Computed values

Compound, Space group, Case, Theory, Bader charge of the Er atom in charge state +1 [e]
MgSe4Zn3, P-43m, "Er substituting for Mg, atomically ordered alloy", DFT (r2SCAN), 1.88